Simulation summary

When an O atom (bonded to 1 In and 2 Ga; 3.38 Å from the defect) at interstitial H (charge +1; as a hydroxyl; nearest metals Ga at 2.4 Å, In at 2.6 Å, Ga at 3.1 Å, Ga at 3.2 Å and In at 3.2 Å) in amorphous In-Ga oxide (In:Ga = 1:2) is calculated with LAK on r²SCAN geometries (remark: such values missed their lab check; a learned potential made the glass; includes a lasting rearrangement of the glass), the oxygen-17 quadrupolar coupling C_Q is 5.19 MHz.
We ran r²SCAN with semicore states on a Zn atom (bonded to 4 O at 1.90 to 2.06 Å) in non-crystalline Ga-Zn oxide of metal composition Ga:Zn = 1:5 (defect-free quenched configuration #3) (remark: such values missed their lab check; a learned potential made the glass) and found that its ⁶⁷Zn NMR quadrupolar coupling parameter C_Q is -18.1 MHz.
When the recoil ejection of Br from the surface of initially bare Al(110), then modified (added Br: 4.4 per nm²) (kick along the outward normal to the Br atom, which has 1 Br-Al bond to the surface and is outermost, 0.90 nm² cell at 0 K, one trajectory after a recoil of 3.873 eV) is calculated with r²SCAN molecular dynamics, the rise in potential energy 17.29 fs into the simulation is 0.58 eV, the rise in potential energy 38.02 fs into the simulation is 1.28 eV, the rise in potential energy 61.34 fs into the simulation is 1.89 eV, the rise in potential energy 95.81 fs into the simulation is 2.32 eV, the rise in potential energy 149.57 fs into the simulation is 2.50 eV and the rise in potential energy 180.74 fs into the simulation is 3.14 eV.
When AlSb (space group F-43m) doped with C to 1.1×10²¹ cm⁻³ (6.25% substitution of Sb) (regular array of uncharged dopant atoms, r2SCAN+rVV10-optimized cell of the undoped host, spin-orbit effects omitted) is calculated with TASK on r²SCAN geometries (remark: not checked against measurements), the rigid-band E_V − E_F of the undoped host at the same hole density is 0.283 eV and the N(E_F) of the undoped host with rigid bands at the same hole concentration is 5.9e+21 per eV per cm³.
When the reaction CH2C(CH2)N* → CH2C(CH)N* + H* on Ni/Si-terminated NiSi(010) (axes b < a < c) is calculated with harmonic transition-state theory on optB88-vdW//rev-vdW-DF2 (remark: the same calculation in rev-vdW-DF2 missed its lab check on barriers; the surface itself rearranges), the lg(k_fwd/s⁻¹) at 200 °C is 1.1, the lg(k_fwd/s⁻¹) at 300 °C is 3.1, the lg(k_fwd/s⁻¹) at 400 °C is 4.6 and the log10 k_b (s⁻¹ per site, unit coverages) at 300 °C is 7.0.
When a C–vacancy defect pair (C_O–V_O) in o-HfO₂ (Pca2₁) (charge -4, at a 3-fold site of O, C1 symmetry, local vibrational mode: the only one, mainly a stretch of Hf-C) is calculated with RPBE at r²SCAN's lattice (remark: its lab check passed, but had no case like this), the harmonic frequency ω is 798 1/cm.
We ran rev-vdW-DF2 on r²SCAN+rVV10 geometries on the reaction B-C + HBr → B-Br + H-C of one molecule with one B-C bond in a-SiBCN (8 at.% H, Si₂₈B₂₄N₅₄C₈H₁₀ supercell) (lowest value found among bonds of this type) (remark: barely checked against measurements; the glass is a bond-switching model; this glass's gap and easiest reactions may be those of defects; probably about 0.2 eV too low, to judge by coupled cluster on molecules; the molecule may have easier ways to react) and found that its reaction barrier measured from the free molecule and the empty glass is 1.38 eV.
We ran DFT-HSE06 on polar orthorhombic (Pca21) Hf0.75Zr0.25O2 with Al on 6.25% of the cation sites and compensating vacancies on 1.56% of the O sites (stress-free, one quasi-random Hf23Zr7Al2O63 cell, single domain, axis 1 the long one and 3 along the polarization as counted from fluorite) (remark: not checked against measurements) and found that its piezo coefficient d33 is -1.3 pm/V, its piezo coefficient d31 is -5.3 pm/V, its piezo coefficient d32 is -1.6 pm/V, its piezo coefficient d15 is -5.9 pm/V, its piezo coefficient d24 is 10.1 pm/V and its d33,f (clamped film, along c) is -2.99 pm/V.
When H bound to the Si vacancy in NbSi₂ (P6₂22) is calculated with RPBE on rescaled r²SCAN geometries (remark: not checked against measurements), the log10 of the vacancy-to-host-atom ratio at which half of the hydrogen is trapped at 100 °C is -11.9, the log10 of the vacancy-to-host-atom ratio at which half of the hydrogen is trapped at 400 °C is -6.8 and the log10 of the vacancy-to-host-atom ratio at which half of the hydrogen is trapped at 800 °C is -4.5.
We ran r²SCAN on HSE06 geometries on a Fe–Zn defect pair (Fe_Ga–Zn_Ga) in wurtzite GaN (P6₃mc) (charge -1, spin 5/2, about Cs symmetry, nucleus: Ga with 4 N at 1.91 to 1.96 Å, 3.19 Å from the atom with the most spin, mean of 2 alike) (remark: the isotropic part lacks core polarization; in a test radical the isotropic part was over 25% off the all-electron value) and found that its ⁶⁹Ga isotropic hyperfine coupling is 6.88 MHz and its axial hyperfine coupling constant b of ⁶⁹Ga (with A∥ = a + 2b) is 0.91 MHz.
We ran r²SCAN+rVV10 on one N2 molecule in a-GeS₂ (remark: not checked against measurements; a learned potential made the glass) and found that its ΔE_sol (free gas → lowest-energy site, negative if exothermic, median over 5 cells) is -0.21 eV and its zero-point-corrected solution energy at the lowest-energy site (gas-phase reference, negative when bound, median over 5 cells) is -0.18 eV.
When one impact of a neutral 50 eV Ar atom on Si(111)–OH (normal-incidence trajectory, lateral offset 1.68 Å from O (1.7 Å above top) and 1.72 Å from Si (at top), T = 0 K, evaluated when the force on the projectile is greatest) is calculated with r²SCAN+rVV10 on r²SCAN geometries (remark: not checked against measurements; one trajectory, not a mean), the potential energy relative to the slab at rest and the projectile at infinity is 26.43 eV.
We ran rev-vdW-DF2 on Si₃H₈* ⟶ SiH₃SiH₂SiH₂* + H* on a 8.9 nm⁻² Cl-precovered, Si-terminated IrSi(011) surface (b < a < c) (cell cross-section 1.57 nm^2) (remark: this method missed its lab check on clean surfaces' barriers; the saddle has no imaginary mode on a rigid slab; DFT didn't follow the whole path) and found that its E_TS − E_IS, with the adsorbed reactant as initial state is 0.32 eV and its E_a of the reverse step, with the products adsorbed apart as the reference is 1.64 eV.
We ran DD-PBE0 on HSE06 geometries on Cl on O's site next to Ga on Zr's site in monoclinic ZrO2 (P21/c) (charge -1, spin 1/2, on the O site with 3 Zr at a mean 2.09 Å, about C1 symmetry, nucleus: Ga with 5 O at 1.90 to 2.11 Å and 1 Cl at 2.34 Å, part of the defect, 4.63 Å from the atom with the most spin) (remark: this charge is never the stable one) and found that its Voronoi atomic spin population ρ is 0.000 electrons.
We ran RPBE//rev-vdW-DF2 on the elementary step CH₃OH* → CH₃* + OH* on the Rh(211) surface precovered by acetylacetonate (1.7 per nm²) (1.78 nm² cell, acac: acetylacetonate) and found that its E_TS − E_IS, with the adsorbed reactant as initial state is 1.79 eV, its E_a of the reverse step, with the products adsorbed apart as the reference is 2.29 eV and its apparent activation barrier, referenced to the gas-phase reactant is 1.42 eV.
We ran r²SCAN with HSE06 band edges on Ti on Si's site in alpha-Si3N4 (P31c) (on the 6c site with 4 N neighbours at a mean 1.74 Å) (remark: less sure for a partly filled d or f shell; a charge may not be stable; an unsure finite-size correction; may be too deep; the carriers may be the host's own; the host's gap may be too narrow; this method missed its lab check) and found that its transition level ε(2−/3−) measured from the VBM is 6.09 eV and its transition level ε(2−/3−) measured down from the CBM is 0.04 eV.
We ran HSE06+rVV10 on r²SCAN+rVV10 geometries on one Nb atom on free-standing monolayer 1H-WSe2 with two neighbouring empty Se columns (remark: not checked against measurements; leaving the opening costs more) and found that its permeation barrier across the sheet, referenced to the landing site is 1.35 eV.
When a Sc-for-Sn substitution (Sc_Sn) in rutile SnO₂ (minimum-energy configuration at every charge state) is calculated with DFT-HSE06 (remark: not checked against measurements), the transition level ε(1+/0) measured from the VBM is 0.32 eV, the pressure coefficient of the (+1/0) charge transition level with respect to the valence band edge is -7 meV/GPa and the pressure coefficient of the depth of the (+1/0) charge transition level below the conduction band edge is 62 meV/GPa.
When BCl₃ on an initially clean (110) surface of RuO₂ (associative (non-dissociative) adsorption at 0.85 nm⁻²) is calculated with rev-vdW-DF2 (remark: at best metastable, as a reacted form is lower in r2SCAN+rVV10), the shortest interfacial Cl-Ru bond, adsorbate Cl to substrate Ru is 2.42 Å.
We ran binary-encounter-Bethe (BEB) theory on G0W0 levels//ωB97X-D3(BJ) on gaseous AlPhCl2 (name: dichloro(phenyl)aluminium) (remark: not checked against measurements) and found that its total EI cross section (70 eV) is 23.2 Å², its total EI cross section (100 eV) is 22.2 Å², its total EI cross section (200 eV) is 17.2 Å², its total EI cross section (500 eV) is 9.88 Å² and its total EI cross section (1000 eV) is 5.94 Å².
When an isolated Cr adatom on H-covered Ru(0001) (1 ML H, fcc sites) is calculated with r²SCAN+rVV10, the minimum adatom–H distance at the TS of the lowest-barrier hop is 1.84 Å, the height h at the TS of the most favorable hop, above the top atom of the clean surface is 1.14 Å, the Bader charge at the saddle point of the lowest-barrier hop is 0.82 e and the Hirshfeld spin moment (absolute value) of the diffusing adatom at the top of the lowest hopping barrier is 4.22 Bohr magnetons.
When vacancy-mediated Li diffusion in ScAl (Pm-3m) (substitutional on the Al site, paired with V_Al) is calculated with DFT-r2SCAN, the net atomic charge of Li from Bader analysis, lowest-energy state is 0.82 e, the local magnetic moment on Li in the most stable configuration is 0 Bohr magnetons, the defect relaxation volume in the ground state is 0.0 Å^3, the nearest lithium-scandium separation in the lowest-energy state is 2.88 Å and the nearest lithium-aluminum separation in the lowest-energy state is 3.32 Å.
We ran RPBE//rev-vdW-DF2 on an acetylacetonate (acac) adlayer on Ir(100) (1.86 nm² cell, acac: acetylacetonate) (remark: not checked against measurements; at best metastable in rev-vdW-DF2; lies above a mixture of thinner and denser layers in rev-vdW-DF2) and found that its ΔE_f per adsorbate at θ = 3.8 nm⁻² (ref. CH₄(g), H₂O(g), H₂(g)) is 7.23 eV.
We ran optB88-vdW//rev-vdW-DF2 on Mo(PhEt)2 adsorbed on Mo(111) (PhEt: ethylbenzene) (remark: the same calculation in rev-vdW-DF2 missed its lab check; an adsorbate's ring lies on the surface, and has nearly left its metal; some starts fell apart, so it may be short-lived) and found that its adsorption energy, with more negative values meaning stronger binding is -2.61 eV.